## (0001)-oriented hexagonal Al1 Au1 surface [P63/mcm, No. 193], 4.8 Å slab
HSE06 hybrid DFT results
remark: doubtful
density of electronic states g(E) within roughly 0.2 eV on either side of the Fermi level: 0.288 states/eV per atom

## Fe2 Ge1, slab cut parallel to the (10-10) plane, about 11 Å thick, with cobalt in place of the outermost iron
HSE12s results
density of electronic states g(E) within roughly 0.2 eV on either side of the Fermi level: 0.210 states/eV per atom
spin polarization near the Fermi level: 6.17 %
maximum local spin moment: 3.293 μB

## hexagonal Ru3 Ta1 [P63/mmc, No. 194]
v2-sregTM results
density of electronic states g(E) within roughly 0.2 eV on either side of the Fermi level: 1.187 states/eV per atom

## Ag1 Pt1, slab cut parallel to the (10-11) plane, ~9 Å slab cut parallel to the {20-21} planes of the hexagonal parent structure
r2SCAN meta-GGA results
density of electronic states g(E) within roughly 0.2 eV on either side of the Fermi level: 0.760 states/eV per atom

## rhombohedral Ag3 Ca4 Rh1 [R-3m, No. 166]
r2SCAN meta-GGA results
density of electronic states g(E) within roughly 0.2 eV on either side of the Fermi level: 0.470 states/eV per atom

## (100)-oriented tetragonal Ba1 In3 Zn1 surface [I4mm, No. 107], 7.1 Å slab
SCAN+rVV10 results
remark: doubtful
density of electronic states g(E) within roughly 0.2 eV on either side of the Fermi level: 0.647 states/eV per atom

## (110)-oriented tetragonal Au1 Mg2 Rh1 surface [P4/mmm, No. 123], 6.9 Å slab
WC results
density of electronic states g(E) within roughly 0.2 eV on either side of the Fermi level: 0.417 states/eV per atom

## (100)-oriented monoclinic Cl1 Eu1 O3 Ti1 surface [C2/m, No. 12], 9.3 Å slab
PBEsol+SOC results
density of electronic states g(E) within roughly 0.2 eV on either side of the Fermi level: 1.089 states/eV per atom
maximum local spin moment: 5.999 μB
maximum on-site orbital magnetic moment (absolute value): 0.927 μB

## (110)-oriented cubic Al1 Cu1 Ir1 Zr1 surface [F-43m, No. 216], 4.4 Å slab
r2SCAN meta-GGA results
density of electronic states g(E) within roughly 0.2 eV on either side of the Fermi level: 1.013 states/eV per atom

## (11-20)-oriented hexagonal Pt1 Sr1 Zn1 surface [P-6m2, No. 187], 8.6 Å slab
optB88-vdW results
remark: doubtful
density of electronic states g(E) within roughly 0.2 eV on either side of the Fermi level: 0.457 states/eV per atom

## HfTaB4 [P6/mmm]
rMS-RPBEl results
density of electronic states g(E) within roughly 0.2 eV on either side of the Fermi level: 0.212 states/eV per atom

## (101)-oriented tetragonal Ge1 Sb2 Ti5 surface [I4/mcm, No. 140], 11.5 Å slab
r2SCAN meta-GGA results
density of electronic states g(E) within roughly 0.2 eV on either side of the Fermi level: 0.967 states/eV per atom